First-principles data

When a Zn atom (neighbours O at 1.85, 1.86 and 2.04 Å; nearest metal Ga at 2.94 Å; 2.52 Å from the defect) at an O vacancy (charge +2; the missing O was bonded to 2 In, 1 Ga and 1 Zn; nearest metals Zn at 2.5 Å, In at 2.5 Å, Ga at 2.7 Å, In at 2.8 Å and Zn at 3.1 Å) in amorphous-phase InGaZnO₄ is calculated with HSE06 on r²SCAN geometries (remark: such values missed their lab check; a learned potential made the glass), the C_Q (e²qQ/h) of ⁶⁷Zn is 49.6 MHz and the asymmetry parameter of the nuclear quadrupole interaction is 0.88.
We ran HSE06 on r²SCAN geometries on a Zn atom (bonded to 4 O; to 5 O without the defect; 2.20 Å from the defect) at an O vacancy (charge +2; the missing O was bonded to 1 In and 3 Zn; nearest metals Zn at 2.2 Å, In at 2.3 Å, Zn at 2.5 Å, Zn at 2.5 Å and Zn at 3.4 Å) in amorphous oxide with a metal composition of In:Ga:Zn = 3:1:2 (remark: such values missed their lab check; a learned potential made the glass) and found that its C_Q (e²qQ/h) of ⁶⁷Zn is 25.7 MHz.
When a Zn atom (bonded to 4 O at 1.95 to 1.99 Å) in amorphous In-Ga-Zn oxide (In:Ga:Zn = 2:1:2) (defect-free, quenched sample 1) is calculated with r²SCAN with semicore states (remark: such values missed their lab check; a learned potential made the glass), the C_Q (e²qQ/h) of ⁶⁷Zn is -10.9 MHz.
We ran DFT-r2SCAN on a Zn atom (bonded to 4 O at 1.93 to 2.09 Å) (the higher in coupling of 2 such) in amorphous In-Ga-Zn oxide (In:Ga:Zn = 1:1:2) (defect-free, quenched sample 6) (remark: such values missed their lab check; a learned potential made the glass) and found that its C_Q (e²qQ/h) of ⁶⁷Zn is 31.5 MHz and its asymmetry parameter of the nuclear quadrupole interaction is 0.43.
When a Zn atom (neighbours O at 1.97, 1.97 and 2.07 Å; H at 1.61 Å; nearest metal Zn at 2.63 Å; 1.61 Å from the defect) at interstitial H (charge -1; as H on metal; nearest metals Zn at 1.6 Å, Zn at 1.7 Å, In at 2.7 Å, Zn at 2.7 Å and In at 2.8 Å) in a-InZnO (In:Zn = 1:3) is calculated with LAK on r²SCAN geometries (remark: such values missed their lab check; a learned potential made the glass; usually not the lowest form at this charge), the C_Q (e²qQ/h) of ⁶⁷Zn is 17.1 MHz and the asymmetry parameter of the nuclear quadrupole interaction is 0.27.
We ran DFT-r2SCAN on a Zn atom (with a share of the trapped electrons; neighbours O at 1.94, 1.98 and 2.06 Å; nearest metal In at 2.85 Å; 4.37 Å from the defect) at interstitial H (charge -1; as a hydroxyl; nearest metals Zn at 2.3 Å, Zn at 2.4 Å, Zn at 2.4 Å, Zn at 2.5 Å and In at 2.8 Å) in a-InZnO (In:Zn = 1:5) (remark: such values missed their lab check; a learned potential made the glass; it may ionize in a larger cell; metals trap two of the electrons, and in HSE06 such forms are almost never as stable as charge +1) and found that its C_Q (e²qQ/h) of ⁶⁷Zn is -19.1 MHz and its asymmetry parameter of the nuclear quadrupole interaction is 0.63.
When a Zn atom (bonded to 5 O; 3.49 Å from the defect) at interstitial H (charge -1; as H on metal; nearest metals Zn at 1.7 Å, In at 1.9 Å, In at 2.6 Å, Zn at 2.7 Å and In at 3.0 Å) in amorphous oxide with a metal composition of In:Ga:Zn = 2:1:1 is calculated with DFT-r2SCAN (remark: such values missed their lab check; a learned potential made the glass; usually not the lowest form at this charge), the C_Q (e²qQ/h) of ⁶⁷Zn is -19.8 MHz and the asymmetry parameter of the nuclear quadrupole interaction is 0.80.
We ran LAK on r²SCAN geometries on a Zn atom (bonded to 5 O; to 4 O without the defect; 2.97 Å from the defect) at interstitial H (charge -1; as a hydroxyl; nearest metals Ga at 2.4 Å, Zn at 2.7 Å, Ga at 2.8 Å, Zn at 2.8 Å and Zn at 3.0 Å) in amorphous In-Ga-Zn oxide (In:Ga:Zn = 3:1:1) (remark: such values missed their lab check; a learned potential made the glass; it may ionize in a larger cell; metals trap two of the electrons, and in HSE06 such forms are almost never as stable as charge +1; includes a lasting rearrangement of the glass) and found that its C_Q (e²qQ/h) of ⁶⁷Zn is 26.2 MHz.
We ran HSE06 on r²SCAN geometries on a Zn atom (neighbours O at 1.88, 1.93, 2.01 and 2.03 Å; nearest metal Zn at 3.03 Å; 2.42 Å from the defect) at interstitial H (charge +1; as a hydroxyl; nearest metals Ga at 2.4 Å, Zn at 2.4 Å, Zn at 2.6 Å, Ga at 3.2 Å and Zn at 3.4 Å) in amorphous oxide with a metal composition of In:Ga:Zn = 1:3:6 (remark: such values missed their lab check; a learned potential made the glass) and found that its C_Q (e²qQ/h) of ⁶⁷Zn is -24.1 MHz and its asymmetry parameter of the nuclear quadrupole interaction is 0.65.
We ran DFT-r2SCAN on a Zn atom (bonded to 4 O; to 5 O without the defect; 2.58 Å from the defect) at an O vacancy (charge 0; the missing O was bonded to 1 Ga and 3 Zn; nearest metals Zn at 1.5 Å, Ga at 1.6 Å, Zn at 2.2 Å, Zn at 2.6 Å and Zn at 2.8 Å) in amorphous oxide with a metal composition of In:Ga:Zn = 1:1:4 (remark: such values missed their lab check; a learned potential made the glass; includes a lasting rearrangement of the glass) and found that its C_Q (e²qQ/h) of ⁶⁷Zn is 30.6 MHz and its asymmetry parameter of the nuclear quadrupole interaction is 0.66.
When a Zn atom (bonded to 4 O; 3.82 Å from the defect) at an O vacancy (charge +2; the missing O was bonded to 4 Zn; nearest metals Zn at 2.3 Å, Zn at 2.7 Å, Zn at 2.8 Å, Zn at 3.4 Å and Zn at 3.7 Å) in a-GaZnO (Ga:Zn = 1:5) is calculated with DFT-r2SCAN (remark: such values missed their lab check; a learned potential made the glass), the C_Q (e²qQ/h) of ⁶⁷Zn is -26.1 MHz and the asymmetry parameter of the nuclear quadrupole interaction is 0.75.
We ran LAK on r²SCAN geometries on a Zn atom (bonded to 4 O; 3.73 Å from the defect) at an O vacancy holding two H (charge 0; as two H on metals; the missing O was bonded to 3 In; nearest metals In at 2.0 Å, In at 2.4 Å, In at 2.5 Å, In at 2.6 Å and In at 3.1 Å) in amorphous oxide with a metal composition of In:Ga:Zn = 5:1:6 (remark: such values missed their lab check; a learned potential made the glass; includes a lasting rearrangement of the glass) and found that its C_Q (e²qQ/h) of ⁶⁷Zn is 16.3 MHz.